Relaxed structures from a DFT study of Ti on In's site at the In core of the 30° Shockley partial in InP (F-43m)

They can include metastable forms and reference structures, such as a clean host or a free molecule. Learned potentials proposed many of the starting structures, and made any amorphous part.

The defect in the dipole's cell (In287P288Ti, net moment 1 μB), relaxed in r2SCAN:
576
Lattice="22.3452 -20.4671 0.9988 21.172 20.4671 -0.9253 0 0 16.707" pbc="T T T"
P 13.005 9.791 -0.403
P 27.511 9.776 -0.254
In 15.432 10.637 -0.278
In 29.907 10.639 -0.34
P 15.462 13.2 -0.257
P 17.894 6.389 -0.225
P 25.141 6.374 -0.19
In 20.314 7.228 -0.189
In 27.547 7.22 -0.249
P 20.283 9.783 -0.207
In 22.698 10.628 -0.202
P 22.698 13.185 -0.164
In 17.887 14.047 -0.178
In 25.104 14.035 -0.199
In 25.216 3.818 -0.126
P 17.958 16.606 -0.091
P 25.13 16.591 -0.116
In 20.383 17.472 -0.064
In 15.861 0.442 0.037
In 22.942 0.414 0.031
P 13.524 -0.48 0.141
In 27.994 -2.982 0.245
In 13.549 -3.036 0.294
P 30.526 -7.229 0.396
P 32.971 -3.744 0.383
In 11.177 -6.57 0.484
In 32.946 -6.325 0.489
P 11.227 -4.054 0.495
P 8.737 -7.285 0.621
In 6.347 -3.007 0.738
In 35.411 -2.925 0.841
P 6.394 -0.443 0.873
In 4.06 0.469 0.992
P 42.945 -0.435 1.087
In 40.545 0.428 1.145
P 4.408 3.004 1.244
P 35.604 -0.39 1.254
In 6.859 3.834 1.305
P 6.921 6.39 1.421
In 35.919 3.887 1.519
P 9.977 -0.639 1.632
P 35.966 6.437 1.555
In 9.359 7.207 1.618
P 11.893 2.922 1.719
P 33.516 3.126 1.692
In 31.144 7.28 1.706
P 31.13 9.828 1.731
In 11.794 10.674 1.667
In 14.303 3.827 1.846
P 14.244 6.384 1.765
P 28.76 6.383 1.832
P 16.652 9.79 1.822
In 26.311 10.625 1.842
In 28.828 3.823 1.898
P 21.524 6.377 1.907
In 16.668 7.232 1.852
In 23.936 7.222 1.899
P 23.903 9.779 1.885
In 19.072 10.636 1.879
P 19.088 13.195 1.914
P 26.304 13.182 1.876
In 21.504 14.047 1.932
P 31.255 -0.456 2.003
P 19.184 2.976 1.958
P 26.428 2.969 1.966
In 21.598 3.821 1.976
P 21.562 16.605 2.022
In 23.974 17.47 1.997
P 24.172 -0.442 2.12
In 12.246 0.41 2.143
In 19.351 0.426 2.139
In 26.57 0.416 2.094
In 21.931 -16.619 2.244
P 16.949 -0.427 2.188
P 19.523 -17.482 2.288
P 22.002 -14.061 2.332
In 24.418 -13.211 2.34
In 21.994 -6.393 2.341
P 21.928 -3.837 2.266
In 17.103 -2.981 2.3
In 24.342 -2.993 2.276
In 33.5 0.66 2.339
In 17.196 -13.193 2.395
P 24.442 -10.652 2.372
P 17.2 -10.639 2.425
In 19.608 -9.794 2.375
In 26.863 -9.808 2.418
P 19.582 -7.238 2.358
P 26.854 -7.249 2.388
In 14.751 -6.407 2.447
P 14.709 -3.849 2.409
P 29.229 -3.841 2.365
In 31.648 -2.953 2.409
In 29.276 -6.397 2.465
In 9.963 -3.105 2.478
P 31.726 -10.685 2.563
In 12.374 -9.825 2.565
P 12.356 -7.273 2.608
P 34.161 -7.218 2.604
In 7.533 -6.439 2.718
In 36.596 -6.397 2.823
P 7.56 -3.887 2.776
In 7.826 0.429 2.803
P 36.656 -3.837 2.909
In 39.102 -3.006 3.008
P 2.968 -0.437 3.095
In 0.576 0.436 3.149
P 39.365 -0.457 3.222
In 36.975 0.378 3.325
P 8.136 2.93 3.377
P 37.097 2.96 3.566
In 10.593 3.726 3.746
P 10.584 6.31 3.729
In 34.773 7.266 3.664
In 32.38 3.983 3.814
P 32.344 6.512 3.799
In 13 7.216 3.836
P 13.004 9.789 3.775
In 29.927 10.65 3.835
In 27.558 7.233 3.924
P 27.524 9.79 3.921
In 15.429 10.64 3.901
P 15.453 13.203 3.925
P 15.526 2.971 3.972
P 30.036 2.966 3.974
In 17.954 3.819 4.03
In 25.222 3.821 4.049
P 17.887 6.376 3.952
P 25.152 6.378 3.984
In 20.307 7.224 3.989
P 20.284 9.782 3.969
In 22.699 10.634 3.975
P 22.713 13.194 4.01
In 17.878 14.045 4.006
In 25.122 14.052 3.977
In 30.125 0.387 4.137
P 22.818 2.97 4.071
P 17.942 16.602 4.104
P 25.189 16.615 4.057
In 20.362 17.466 4.12
P 27.734 -0.452 4.216
P 20.586 -0.436 4.215
In 15.662 0.426 4.239
In 22.982 0.419 4.204
P 23.127 -17.473 4.33
In 25.548 -16.612 4.338
In 20.721 -2.988 4.35
In 18.315 -16.627 4.389
P 25.627 -14.055 4.433
In 20.794 -13.208 4.427
P 23.207 -7.243 4.437
In 18.377 -6.394 4.45
P 18.319 -3.84 4.382
P 25.564 -3.846 4.384
In 27.984 -2.995 4.429
P 13.222 -0.436 4.369
P 18.387 -14.064 4.47
In 28.052 -13.208 4.501
P 20.811 -10.648 4.462
P 28.09 -10.646 4.518
In 16 -9.8 4.525
In 23.225 -9.8 4.457
P 15.975 -7.248 4.519
In 25.626 -6.402 4.465
In 13.476 -2.988 4.476
P 13.601 -10.657 4.621
In 30.518 -9.795 4.632
P 30.532 -7.223 4.572
P 32.989 -3.73 4.551
In 11.114 -6.363 4.67
In 32.952 -6.313 4.664
P 11.058 -3.77 4.688
P 8.733 -7.262 4.797
In 6.433 -3 4.905
In 35.457 -2.969 5.012
P 6.737 -0.439 4.995
In 4.291 0.429 5.13
In 33.599 0.65 5.139
P 42.88 -0.441 5.283
In 40.49 0.431 5.358
P 4.445 2.983 5.408
P 35.85 -0.472 5.461
In 6.883 3.818 5.461
P 6.932 6.38 5.584
In 35.954 3.892 5.677
P 35.977 6.442 5.739
In 9.363 7.208 5.787
In 11.793 10.678 5.842
P 11.841 2.887 5.926
P 33.568 3.101 5.869
P 14.229 6.361 5.947
In 31.145 7.284 5.913
P 31.129 9.831 5.916
In 14.273 3.796 6.034
In 28.823 3.826 6.046
P 28.759 6.387 6.007
In 16.657 7.218 6.027
P 16.647 9.779 5.996
In 26.309 10.62 6.016
P 19.191 2.976 6.13
P 26.424 2.968 6.142
In 21.603 3.822 6.149
P 21.526 6.377 6.081
In 23.938 7.221 6.07
P 23.901 9.777 6.059
In 19.069 10.628 6.054
P 19.092 13.187 6.087
P 26.297 13.175 6.057
In 21.507 14.045 6.103
P 31.481 -0.378 6.207
P 21.572 16.604 6.187
In 23.982 17.478 6.154
P 16.971 -0.436 6.284
P 24.164 -0.443 6.317
In 19.366 0.426 6.275
In 26.56 0.415 6.302
In 21.92 -16.614 6.424
P 19.51 -17.478 6.468
P 21.999 -14.056 6.51
In 24.413 -13.198 6.518
P 24.445 -10.641 6.548
P 19.582 -7.236 6.543
In 21.994 -6.392 6.523
P 14.71 -3.857 6.535
P 21.927 -3.837 6.453
P 29.263 -3.814 6.537
In 17.102 -2.988 6.457
In 24.341 -2.993 6.459
In 17.205 -13.189 6.572
P 17.203 -10.635 6.61
In 19.61 -9.791 6.556
In 26.868 -9.795 6.598
P 26.866 -7.235 6.564
In 14.757 -6.413 6.605
In 29.291 -6.376 6.64
In 31.687 -2.904 6.582
In 12.103 0.402 6.564
P 31.728 -10.685 6.738
In 12.374 -9.828 6.703
P 12.359 -7.278 6.698
P 34.158 -7.215 6.782
In 7.526 -6.454 6.905
In 9.926 -3.104 6.917
In 36.593 -6.399 7.014
P 7.527 -3.906 6.997
P 36.646 -3.843 7.119
In 39.083 -2.989 7.198
P 3.007 -0.427 7.185
In 7.681 0.447 7.229
In 0.612 0.438 7.268
P 39.312 -0.438 7.448
In 36.916 0.453 7.59
P 8.09 2.966 7.579
P 9.932 -0.63 7.741
P 37.099 3.01 7.763
In 34.76 7.278 7.84
In 10.56 3.745 7.942
P 10.574 6.324 7.908
P 13.004 9.791 7.95
In 32.39 3.871 7.988
P 32.36 6.434 7.971
In 12.996 7.219 8.012
In 29.909 10.638 8.014
P 15.555 2.976 8.144
P 30.01 2.997 8.143
P 17.893 6.389 8.128
In 27.548 7.219 8.101
P 20.283 9.784 8.146
P 27.512 9.776 8.097
In 15.433 10.632 8.078
P 15.465 13.193 8.1
P 22.812 2.967 8.25
In 17.969 3.838 8.2
In 25.219 3.817 8.225
P 25.142 6.373 8.162
In 20.313 7.228 8.164
In 22.697 10.629 8.151
P 22.697 13.186 8.189
In 17.889 14.044 8.178
In 25.103 14.035 8.154
P 25.129 16.591 8.237
In 30.236 0.452 8.275
P 17.964 16.601 8.267
In 20.387 17.47 8.292
P 20.542 -0.431 8.399
P 27.825 -0.428 8.371
In 15.86 0.442 8.39
In 22.95 0.414 8.389
P 23.139 -17.473 8.495
In 25.561 -16.613 8.496
In 20.704 -2.983 8.527
P 13.522 -0.48 8.494
In 18.326 -16.617 8.576
P 18.394 -14.056 8.65
P 25.632 -14.056 8.598
In 20.8 -13.203 8.608
P 20.819 -10.645 8.639
In 23.232 -9.795 8.636
P 23.217 -7.238 8.614
In 18.363 -6.389 8.629
In 25.636 -6.391 8.64
P 18.296 -3.831 8.561
P 25.582 -3.834 8.558
In 13.549 -3.036 8.648
In 28.004 -2.976 8.597
In 28.06 -13.22 8.668
P 28.092 -10.654 8.692
In 15.984 -9.795 8.703
P 15.955 -7.238 8.7
P 30.53 -7.225 8.748
P 32.978 -3.731 8.735
P 13.574 -10.631 8.799
In 30.517 -9.798 8.807
In 11.176 -6.57 8.838
In 32.948 -6.31 8.842
P 11.226 -4.053 8.848
P 8.737 -7.286 8.974
In 6.346 -3.007 9.091
In 35.424 -2.905 9.19
P 6.393 -0.443 9.226
In 4.059 0.47 9.345
P 42.972 -0.44 9.445
In 40.579 0.426 9.502
P 35.6 -0.378 9.603
P 4.407 3.004 9.597
In 6.859 3.834 9.658
P 6.921 6.391 9.775
In 35.91 3.885 9.873
P 35.97 6.437 9.91
P 9.976 -0.639 9.985
In 9.359 7.208 9.972
In 11.793 10.675 10.02
P 11.892 2.922 10.072
P 33.535 3.058 10.073
P 14.243 6.384 10.118
In 31.15 7.277 10.059
P 31.13 9.826 10.085
In 14.303 3.827 10.199
In 28.823 3.83 10.242
P 28.761 6.389 10.183
In 16.668 7.23 10.207
In 23.935 7.223 10.249
P 16.652 9.788 10.178
P 23.902 9.78 10.237
In 19.073 10.634 10.234
In 26.311 10.626 10.193
P 26.304 13.183 10.228
P 19.183 2.976 10.31
P 26.427 2.969 10.317
In 21.597 3.822 10.326
P 21.523 6.378 10.259
P 19.09 13.193 10.27
In 21.505 14.045 10.287
P 31.354 -0.411 10.405
In 26.602 0.416 10.446
P 21.565 16.604 10.378
In 23.976 17.469 10.352
P 16.947 -0.427 10.54
P 24.194 -0.437 10.475
In 12.245 0.41 10.496
In 19.348 0.427 10.491
P 19.535 -17.481 10.642
In 21.939 -16.617 10.598
P 21.933 -3.834 10.619
In 24.347 -2.989 10.629
P 22.006 -14.059 10.687
In 17.199 -13.193 10.747
In 24.421 -13.208 10.694
P 24.445 -10.649 10.726
In 19.609 -9.792 10.728
P 19.585 -7.236 10.712
P 26.858 -7.243 10.741
In 21.997 -6.39 10.694
P 29.242 -3.831 10.716
In 17.102 -2.981 10.654
P 17.202 -10.638 10.778
In 26.866 -9.803 10.771
In 14.751 -6.406 10.801
In 29.28 -6.388 10.816
P 14.709 -3.848 10.762
In 9.962 -3.104 10.831
In 31.658 -2.922 10.76
P 31.726 -10.684 10.917
In 12.373 -9.823 10.919
P 12.356 -7.272 10.963
P 34.16 -7.217 10.956
In 33.619 0.638 11.028
In 7.532 -6.438 11.069
P 7.559 -3.885 11.129
In 36.595 -6.4 11.176
In 7.825 0.43 11.156
P 36.66 -3.842 11.255
In 39.105 -3.008 11.362
P 2.974 -0.438 11.453
In 0.585 0.437 11.511
P 39.392 -0.461 11.575
In 37.014 0.401 11.61
P 8.136 2.93 11.73
P 37.114 2.969 11.915
In 34.768 7.264 12.012
In 10.593 3.726 12.1
In 32.375 3.97 12.143
P 10.584 6.31 12.082
P 13.004 9.789 12.127
P 32.343 6.503 12.153
In 13.001 7.215 12.189
In 29.925 10.654 12.184
P 15.526 2.971 12.325
P 30.021 2.989 12.326
P 17.887 6.376 12.307
P 25.149 6.38 12.335
In 20.307 7.223 12.343
In 27.554 7.236 12.273
P 20.285 9.782 12.323
P 27.523 9.793 12.273
In 15.429 10.64 12.256
In 22.7 10.633 12.329
P 15.453 13.203 12.279
In 25.123 14.051 12.331
P 22.815 2.971 12.422
In 17.954 3.818 12.383
In 25.218 3.823 12.397
P 22.714 13.193 12.365
In 17.879 14.043 12.36
P 25.19 16.614 12.412
In 22.979 0.419 12.547
In 30.165 0.42 12.493
P 17.942 16.601 12.459
In 20.363 17.466 12.475
P 20.584 -0.437 12.564
P 27.77 -0.436 12.577
In 15.661 0.426 12.591
P 23.131 -17.473 12.686
In 18.329 -16.62 12.74
In 25.551 -16.611 12.693
P 18.319 -3.84 12.735
P 25.573 -3.839 12.736
In 20.721 -2.989 12.702
P 13.221 -0.436 12.722
P 18.391 -14.059 12.823
P 25.628 -14.054 12.787
In 20.798 -13.204 12.781
P 20.813 -10.645 12.815
In 23.228 -9.796 12.81
P 23.211 -7.238 12.79
In 18.377 -6.395 12.803
In 25.631 -6.395 12.818
In 13.476 -2.987 12.829
In 27.994 -2.982 12.777
In 28.052 -13.208 12.855
P 28.089 -10.647 12.872
In 15.999 -9.802 12.878
P 15.975 -7.249 12.872
P 30.527 -7.225 12.924
P 32.973 -3.739 12.908
P 13.6 -10.659 12.975
In 30.516 -9.797 12.985
In 11.113 -6.362 13.024
In 32.946 -6.32 13.018
P 11.058 -3.769 13.042
P 8.732 -7.258 13.149
In 6.434 -3 13.26
In 35.437 -2.985 13.339
P 6.739 -0.44 13.35
In 4.294 0.428 13.488
P 42.879 -0.442 13.642
P 35.82 -0.46 13.723
In 40.49 0.434 13.714
P 4.446 2.983 13.764
In 6.884 3.818 13.816
Ti 33.671 0.608 13.903
P 6.933 6.38 13.938
In 35.929 3.864 14.019
P 35.962 6.42 14.087
In 9.364 7.207 14.141
P 33.531 3.032 14.201
In 11.794 10.675 14.196
P 11.841 2.887 14.28
P 14.229 6.361 14.3
In 31.136 7.294 14.253
P 31.126 9.839 14.266
In 14.274 3.796 14.388
In 28.808 3.837 14.399
P 21.526 6.376 14.435
P 28.752 6.395 14.36
In 16.657 7.218 14.382
In 23.938 7.22 14.424
P 16.648 9.78 14.35
P 23.901 9.777 14.414
In 19.07 10.628 14.409
In 26.309 10.62 14.37
P 19.093 13.187 14.442
P 26.298 13.175 14.411
P 19.19 2.976 14.484
P 26.413 2.972 14.493
In 21.603 3.821 14.502
In 21.508 14.045 14.458
P 21.573 16.603 14.542
In 23.983 17.478 14.509
P 16.97 -0.436 14.637
P 31.497 -0.358 14.592
In 19.365 0.425 14.625
In 26.539 0.419 14.634
P 24.149 -0.445 14.661
P 19.514 -17.476 14.823
In 21.924 -16.613 14.78
P 21.925 -3.84 14.805
In 17.102 -2.989 14.809
In 24.339 -2.995 14.809
P 22 -14.055 14.864
In 17.193 -13.202 14.923
In 24.414 -13.197 14.872
P 24.446 -10.639 14.902
In 19.605 -9.797 14.909
P 19.579 -7.24 14.896
P 26.867 -7.232 14.918
In 21.991 -6.395 14.875
P 14.71 -3.858 14.888
P 29.261 -3.809 14.892
In 31.684 -2.906 14.944
In 12.104 0.402 14.918
P 17.197 -10.645 14.963
In 26.869 -9.794 14.951
In 14.757 -6.413 14.958
In 29.292 -6.374 14.994
P 31.728 -10.686 15.091
In 12.373 -9.828 15.055
P 12.359 -7.278 15.051
P 34.158 -7.219 15.134
In 7.526 -6.453 15.259
In 9.927 -3.103 15.271
In 36.589 -6.392 15.363
P 7.528 -3.905 15.351
P 36.631 -3.83 15.46
In 39.074 -2.99 15.546
P 3.005 -0.427 15.541
In 0.609 0.437 15.626
In 7.683 0.447 15.584
P 39.273 -0.433 15.788
In 36.877 0.465 15.914
P 8.091 2.966 15.933
P 9.933 -0.63 16.096
P 37.09 3.013 16.109
In 34.757 7.273 16.189
In 10.562 3.746 16.296
In 32.369 3.902 16.301
P 10.575 6.324 16.262
P 32.348 6.454 16.314
In 12.996 7.219 16.366
P 15.556 2.976 16.498
P 30 2.997 16.491
In 30.147 0.447 16.601
P 22.81 2.967 16.604
In 17.97 3.837 16.555
P 27.763 -0.439 16.715
P 20.536 -0.433 16.751
P 23.139 -17.474 16.851
In 18.323 -16.616 16.925
In 25.561 -16.613 16.851
P 18.295 -3.834 16.914
P 25.574 -3.84 16.911
In 20.702 -2.985 16.88
P 18.387 -14.057 17.002
P 25.631 -14.056 16.952
In 20.795 -13.205 16.96
In 28.059 -13.221 17.021
P 28.09 -10.656 17.046
P 20.816 -10.647 16.992
In 23.229 -9.798 16.989
P 23.213 -7.241 16.967
In 18.362 -6.391 16.982
In 25.632 -6.396 16.994
In 15.982 -9.798 17.056
P 15.954 -7.24 17.053
P 13.573 -10.635 17.15
In 30.516 -9.802 17.16
